First-principles data

Q: What does GGA-PBEsol give for the band of the less bonded S-H stretch of hydrogen-bonded SH2 bonded to Zn (2 modes per cell) at the reacting site before the step S-H* + MoO2Cl2 → S-MoO2Cl* + HCl on H<sub>2</sub>S/zb-ZnS(110) (one molecule per top-layer Zn, 1/3 dissociated into SH and H) (1.2 nm² cell) (remark: not checked against measurements)?
A: The per-cell infrared absorption intensity for light polarized normal to the surface is 6.7 km/mol.

Q: What does GGA-PBEsol give for the band of the antisymmetric Ge-H stretch of GeH3 bonded to Ge (2 modes per cell) at the reacting site after the step Ge2H6(g) → Ge2H5* + H* (at the two atoms of one dimer (bare Ge and bare Ge)) on Si(001)-2×1 with adsorbed H on all spectator sites (2.4 nm² cell) (remark: not checked against measurements; the product may have lower forms)?
A: The per-cell infrared absorption intensity for light polarized normal to the surface is 65 km/mol.

Q: What does GGA-PBEsol give for the band of the O-H stretch of OH bonded to three La (the higher in wavenumber of 2 such; 3 modes per cell) at the reacting site before the step O-H* + MoO2Cl2 → O-MoO2Cl* + HCl on hydroxyl-covered (0001) facet of hexagonal-phase La<sub>2</sub>O<sub>3</sub> (10.0 OH/nm²) (1.2 nm² cell) (remark: not checked against measurements; one of several forms of this termination; rough, from few k-points)?
A: The in-plane infrared intensity I<sub>x</sub> + I<sub>y</sub> per cell is 0.3 km/mol.

Q: What does r²SCAN+rVV10 give for the band of the O-H stretch of hydrogen-bonded OH bonded to Si (the lower in wavenumber of 2 such; one mode per cell) at the reacting site after the step O-Ru(EtCp)* + N2H4 → O-Ru(NHNH2)* + EtCpH (earlier: Ru(EtCp)(dmpd) binds at O-H and loses dmpd as Hdmpd; dmpd = 2,4-dimethylpentadienyl) on α-cristobalite SiO2(101) with 4.9 single silanols per nm² (1.6 nm² cell) (remark: not checked against measurements; the product may have lower forms)?
A: The per-cell infrared absorption intensity for light polarized normal to the surface is 550 km/mol.

Task: estimate the rev-vdW-DF2 result for the band of the skeletal bend at CH bonded to two C and Pt (mixed with the skeletal bend at C bonded to three C; the higher in wavenumber of 2 such; one mode per cell) at the reacting site after the step Pt(MeCp)Me3 → Pt(MeCp)Me2* + Me* on bare Ir(111) (1.0 nm² cell) (remark: not checked against measurements; other bonds also changed, which the equation doesn't show; the product may have lower forms).
Answer: per-cell infrared absorption intensity for light polarized normal to the surface 0.5 km/mol

Q: What does rev-vdW-DF2 give for the band of the antisymmetric deformation of CH3 bonded to N (the lower in wavenumber of 2 such; 2 modes per cell) at the reacting site before the step NMe2* → MeN=CH2* + H* (earlier: NMe2 is adsorbed alone) on uncovered (110) face of molybdenum (1.1 nm² cell) (remark: not checked against measurements)?
A: The per-cell infrared absorption intensity for light polarized normal to the surface is 0.0 km/mol.

Q: What does r²SCAN+rVV10 give for the band of the antisymmetric Hf-N stretch of N bonded to two C and Hf (mixed with the rock of CH3 bonded to N; one mode per cell) at the reacting site after the step N-H* + Hf(NMe2)4 → N-Hf(NMe2)3* + HNMe2 on β-phase Si<sub>3</sub>N<sub>4</sub> (0001) surface with areal densities of 6.0 NH<sub>2</sub>/nm² and 6.0 NH/nm² (1.5 nm² cell) (remark: not checked against measurements; the product may have lower forms; less sure, as it couples to atoms that were held)?
A: The per-cell infrared absorption intensity for light polarized normal to the surface is 7.3 km/mol.

Q: What does r²SCAN+rVV10 give for the band of the C-C stretch of CH3 bonded to C (mixed with the O-C stretch of CH2 bonded to C and O; the higher in wavenumber of 2 such; one mode per cell) at the reacting site after the step O-H* + Si(OEt)4 → O-Si(OEt)3* + EtOH on amorphous InGaZnO<sub>4</sub> with 6.9 OH/nm² (1.2 nm² cell) (remark: not checked against measurements; one small patch, and a learned potential made the glass; the product may have lower forms)?
A: The per-cell infrared absorption intensity for light polarized normal to the surface is 2.2 km/mol.

Q: What does r²SCAN+rVV10 give for the band of the bend of GeH bonded to three Ge (2 modes per cell) at the reacting site before the step O-H* + MoO2Cl2 → O-MoO2Cl* + HCl on Ge(100)-(2×1), with one OH and one H on each dimer, and every OH on the same side of the row (1.3 nm² cell) (remark: not checked against measurements)?
A: The per-cell infrared absorption intensity for light polarized normal to the surface is 0.4 km/mol.

Task: estimate the r²SCAN+rVV10 result for the band of the symmetric Rh-C stretch of CH3 bonded to three Rh (one mode per cell) at the reacting site after the step InMe3 → InMe2* + Me* on bare Rh(111) (1.0 nm² cell) (remark: not checked against measurements; the product may have lower forms).
Answer: per-cell infrared absorption intensity for light polarized normal to the surface 0.2 km/mol

Q: What does GGA-PBEsol give for the band of the O-H stretch of hydrogen-bonded OH bonded to three Al (one mode per cell) at the reacting site after the step O-SiMe3* + AlMe3 → O-AlMe2* + SiMe4 (earlier: SiMe3(NMe2) binds at O-H and loses NMe2 as HNMe2) on hydroxyl-terminated α-Al<sub>2</sub>O<sub>3</sub>(0001) (15.3 μ-OH/nm²) (1.4 nm² cell) (remark: not checked against measurements; the product may have lower forms; rough, from few k-points)?
A: The in-plane infrared intensity I<sub>x</sub> + I<sub>y</sub> per cell is 1400 km/mol.

Task: estimate the GGA-PBEsol result for the band of the twist of CH2 bonded to C and three Ru (mixed with the rock of CH3 bonded to C; one mode per cell) at the reacting site before the step Et* → CH2=CH2* + H* (earlier: Et is adsorbed alone) on uncovered (0001) face of ruthenium (1.0 nm² cell) (remark: not checked against measurements).
Answer: per-cell infrared absorption intensity for light polarized normal to the surface 0.0 km/mol

Task: estimate the rev-vdW-DF2 result for the band of the symmetric Si-C stretch of CH3 bonded to Si (one mode per cell) at the reacting site after the step O-H* + SiMe3(NMe2) → O-SiMe3* + HNMe2 on amorphous HfO2 with 6.7 OH per nm² (1.2 nm² cell) (remark: not checked against measurements; one small patch, and a learned potential made the glass; the product may have lower forms).
Answer: per-cell infrared absorption intensity for light polarized normal to the surface 0.5 km/mol

Q: What does r²SCAN+rVV10 give for the band of the Hf-O stretch of O bonded to Hf and three In (mixed with the symmetric In-O stretch of O bonded to Hf and three In; one mode per cell) at the reacting site after the step O-H* + HfCl4 → O-HfCl3* + HCl on hydroxylated bixbyite In<sub>2</sub>O<sub>3</sub>(111) surface with 3.4 bridging OH/nm² (1.8 nm² cell) (remark: not checked against measurements; the product may have lower forms)?
A: The per-cell infrared absorption intensity for light polarized normal to the surface is 110 km/mol.